DFT results

Within DFT (r2SCAN), LiNaSe (space group No. 62) (at 300 K) is found to have a phononic part of the thermal conductivity for heat flow along the crystallographic a axis of 3.1 W/mK, a κ_lat (b axis) of 3.6 W/mK and a κL,c of 2.9 W/mK.

Within DFT (r2SCAN), SrCaZn2F8 (space group I-4) (at 300 K) is found to have a phononic part of the thermal conductivity for heat flow along the crystallographic a axis of 1.8 W/mK, a κ_lat (b axis) of 1.8 W/mK and a κL,c of 1.4 W/mK.